With r2SCAN, we obtain for SiGe in I-4m2 (+3% uniaxial strain along [110]) a wavenumber of the lowest-lying optical phonon at the Brillouin zone centre (negative if imaginary) of 91.54 cm-1.